crystal; space group; system; theory; remark; result
B₄WY; No. 55; (010) face, 17.4 Å film; MACE-MPA-0 (machine-learned potential); -; surface energy σ 2.31 J/m²
Ag₃Co₅; No. 44; -; EAM (force field); -; "G_VRH 45.24 GPa; Hill Young's modulus EH 123.7 GPa; νH 0.367; longitudinal wave speed cL in a polycrystal 4.769 km s⁻¹; polycrystalline shear wave velocity 2.187 km s⁻¹; Debye temperature derived from elastic moduli 307.6 K"
ClMnS₂Sb; No. 62; (010) face, 5.7 Å film; r²SCAN; not the ground state; largest atomic spin magnetic moment 4.418 Bohr magnetons
Ir₃Ni₃Zr₂; No. 47; -; GGA-PBEsol; -; N(E) within ~0.4 eV of EF 0.790 states/eV per atom
FePt₄; No. 166; (101̄1) face, 9.4 Å film; MS-PBEl; doubtful: it includes the strain energy of another functional's geometry; surface energy σ 2.09 J/m²
Co₂Ru₅; No. 166; (112̄0) face, 5.3 Å film; r²SCAN; -; magnetic moment per atom 0.54 μ_B/atom
In₅SrY₄; No. 123; (110) face, 8.0 Å film; HISS; -; electron work function 3.75 eV
MgPtSc; No. 62; (001) face, 12.4 Å film; v2-sregTM; -; N(E) within ~0.2 eV of EF 0.641 states/eV per atom
CrPt₅; No. 189; -; PET-OMat-S (machine-learned potential); -; "G_VRH 51.03 GPa; Hill Young's modulus EH 142.1 GPa; single-crystal elastic constant C11 314.3 GPa; single-crystal elastic constant C12 199.1 GPa; single-crystal elastic constant C13 157.4 GPa; single-crystal elastic constant C33 318.5 GPa"
MgBe2S3; Cc; (010) surface, 5.5 Å film; PBEsol+D3(BJ); -; theoretical band-gap energy 2.80 eV
W2Sb3; C2/m; -; GGA-PBEsol; -; mean atomic volume 20.9 Å3/atom
Ag4Cu; Pmmm; (110) surface, 6.8 Å film; r2SCAN+SOC; doubtful; N(E) within ~0.2 eV of EF 0.339 states/eV per atom
CoNi₆Pd; No. 65; Cu at the Ni position (site 3 of 3), 1 in 24; SevenNet-0 (machine-learned potential); -; energy of substitution -0.09 eV
Ir₃Ni; No. 187; neutral Ir vacancy (next to 12 Ir), 36-atom cell; r²SCAN; -; N(E) within ~0.4 eV of EF 1.285 states/eV per atom
NiP₂Si; No. 156; -; GGA-PBEsol; -; Debye temperature derived from elastic moduli 466.5 K
Sr4Ag3AuBi4; P-43m; -; r²SCAN; -; "G_VRH 18.81 GPa; Hill Young's modulus EH 49.41 GPa; mixing energy relative to SrAuBi and SrAgBi in the F4̄3m structure 2.007 meV/atom; νH 0.314; longitudinal wave speed cL in a polycrystal 2.991 km s⁻¹; polycrystalline shear wave velocity 1.558 km s⁻¹"
AgCl₂CoCs₂I₄; No. 12; -; GGA-PBEsol; -; electron effective mass 1.27 mₑ
MgSe₅Sn₄; No. 12; Ga at the Sn position (site 2 of 2), 1 in 12; HSE; doubtful: a reported test of magnetic order or of stability may not show what is said of it; energy of substitution 0.27 eV
Fe₅Hf; No. 216; Zr at the Hf position, 1 in 4; GGA-PBEsol; -; "N(E) within ~0.4 eV of EF 0.933 states/eV per atom; spin polarization around the Fermi energy -24.53 %; net μ_spin per cell 40.05 Bohr magnetons; largest atomic spin magnetic moment 2.829 Bohr magnetons"
Co₂GeMn; No. 225; As at the Co position, 12.5% As; r²SCAN; -; "a 5.822 Å; mean dopant-site bond length (CN = 8) 2.614 Å; change in average atomic volume 7.398 %"
AlO₃Si; -; film with its surfaces parallel to the (101̄0) planes, about 8 Å thick (on the ordered crystal's own axes), with Se for the outermost O; N12-SX; -; theoretical band-gap energy 3.30 eV
Sn2ZnO3; Pmmn; sheet, 1 layer; SOGGA; -; electron affinity χ 2.47 eV
GeO₈P₂Pb; No. 15; neutral Ge vacancy, 48-atom cell, from the pure elements; MACE-MPA-0 (machine-learned potential); -; E_f 10.35 eV
SmTl₃; No. 221; -; r²SCAN; -; theoretical band-gap energy 0.00 eV